- AlRh$_2$Mg (space group P4/mmm): PET-OMAD-S (machine-learned potential) shear modulus (Hill average) 85.44 GPa, Young's modulus (Hill average) 215.5 GPa, elastic constant C11 272.2 GPa, elastic constant C12 101.2 GPa, elastic constant C13 96.14 GPa, elastic constant C33 226.4 GPa
- Ca$_2$SiTe$_2$Se$_2$ (space group Cmmm): r²SCAN shear modulus (Hill average) 21.46 GPa, Young's modulus (Hill average) 53.39 GPa, highest zone-centre vibration of the computed cell 313.6 cm⁻¹, Poisson's ratio (Hill average) 0.244, longitudinal speed of sound in a polycrystal 3.986 km/s, transverse speed of sound in a polycrystal 2.320 km/s
- Al$_4$Cu$_3$Ag$_2$Ti (space group Cm): PET-OMat-S (machine-learned potential) shear modulus (Hill average) 27.91 GPa, Young's modulus (Hill average) 76.54 GPa, Poisson's ratio (Hill average) 0.371, longitudinal speed of sound in a polycrystal 4.761 km/s, transverse speed of sound in a polycrystal 2.154 km/s, elastic Debye temperature 289.9 K
- Hf5ZrS3 (space group R3): PET-MAD-S 1.6 (machine-learned potential) shear modulus (Hill average) 74.18 GPa, Young's modulus (Hill average) 185.9 GPa, highest zone-centre vibration of the computed cell 367.6 cm⁻¹, energy of mixing from Zr2S and Hf2S in the P-3m1 structure 4.302 meV/atom, Poisson's ratio (Hill average) 0.253, longitudinal speed of sound in a polycrystal 4.681 km/s
- RbCsBr$_2$F$_2$ (space group I4mm): PBEsol shear modulus (Hill average) 7.63 GPa, Young's modulus (Hill average) 20.32 GPa, elastic constant C11 27.42 GPa, elastic constant C12 12.72 GPa, elastic constant C13 12.96 GPa
- CdCaCu$_4$Si$_2$Te$_8$ (space group Amm2): PET-OMat-S (machine-learned potential) shear modulus (Hill average) 10.84 GPa, Young's modulus (Hill average) 30.10 GPa, highest zone-centre vibration of the computed cell 351.2 cm⁻¹, energy of mixing from Cu2CaSiTe4 and Cu2CdSiTe4 in the I-42m structure 6.688 meV/atom, Poisson's ratio (Hill average) 0.388, longitudinal speed of sound in a polycrystal 3.368 km/s
- CdZnHg2Se3Te (space group Cm): Stillinger-Weber (force field) shear modulus (Hill average) 22.94 GPa, Young's modulus (Hill average) 60.33 GPa, highest zone-centre vibration of the computed cell 289.4 cm⁻¹, energy of mixing from CdHg3Se3Te and CdZn3Se3Te in the R3m structure 4.425 meV/atom, Poisson's ratio (Hill average) 0.315, longitudinal speed of sound in a polycrystal 3.485 km/s
- Zn$_3$NiZr$_2$ (space group P6$_3$/mmc): PET-OMat-S (machine-learned potential) shear modulus (Hill average) 52.84 GPa, Young's modulus (Hill average) 137.0 GPa, elastic constant C11 165.3 GPa, elastic constant C12 79.64 GPa, elastic constant C13 80.05 GPa, elastic constant C33 202.2 GPa
- Sc$_2$CF$_2$ (space group P$\bar{3}$m1): PET-MAD-S 1.6+D3(BJ) (machine-learned potential) shear modulus (Hill average) 58.26 GPa, Young's modulus (Hill average) 138.2 GPa, elastic constant C11 257.3 GPa, elastic constant C12 60.69 GPa, elastic constant C13 48.85 GPa, elastic constant C33 48.67 GPa
- Ni$_2$Fe$_7$ (space group P$\bar{3}$m1): EAM (force field) shear modulus (Hill average) 52.47 GPa, Young's modulus (Hill average) 144.7 GPa, elastic constant C11 340.7 GPa, elastic constant C12 148.2 GPa, elastic constant C13 101.0 GPa, elastic constant C33 416.3 GPa
- Ru$_3$Ni$_5$ (space group Amm2): MACE-MPA-0 (machine-learned potential) shear modulus (Hill average) 99.13 GPa, Young's modulus (Hill average) 260.8 GPa, highest zone-centre vibration of the computed cell 227.1 cm⁻¹, energy of mixing from Ru and Ni in the P63/mmc structure 108.3 meV/atom, Poisson's ratio (Hill average) 0.315, longitudinal speed of sound in a polycrystal 5.991 km/s
- Hg$_4$CdSe$_4$Te (space group I$\bar{4}$m2): Stillinger-Weber (force field) shear modulus (Hill average) 19.13 GPa, Young's modulus (Hill average) 50.80 GPa, elastic constant C11 74.82 GPa, elastic constant C12 31.32 GPa, elastic constant C13 40.05 GPa, elastic constant C33 70.14 GPa
- Mo4Pd3Pt5 (space group C2): EAM (force field) shear modulus (Hill average) 33.29 GPa, Young's modulus (Hill average) 94.36 GPa, highest zone-centre vibration of the computed cell 206.7 cm⁻¹, energy of mixing from MoPt2 and MoPd2 in the Immm structure 15.18 meV/atom, Poisson's ratio (Hill average) 0.417, longitudinal speed of sound in a polycrystal 3.951 km/s
- AuAsO4 (space group I-4): PBEsol shear modulus (Hill average) 32.04 GPa, Young's modulus (Hill average) 79.58 GPa, elastic constant C11 173.0 GPa, elastic constant C12 -32.64 GPa, elastic constant C13 37.75 GPa, elastic constant C33 54.44 GPa
- Sr2OTe (space group Cmcm): PBEsol shear modulus (Hill average) 22.21 GPa, Young's modulus (Hill average) 57.03 GPa, Poisson's ratio (Hill average) 0.284, longitudinal speed of sound in a polycrystal 3.924 km/s, transverse speed of sound in a polycrystal 2.157 km/s, elastic Debye temperature 236.5 K
- CsPbBr3 (space group Cmcm): PBEsol shear modulus (Hill average) 6.81 GPa, Young's modulus (Hill average) 18.00 GPa, Poisson's ratio (Hill average) 0.321, longitudinal speed of sound in a polycrystal 2.236 km/s, transverse speed of sound in a polycrystal 1.147 km/s, elastic Debye temperature 114.6 K; vs lab value: CsPbBr3 (Pnma): Young's modulus 15.8 GPa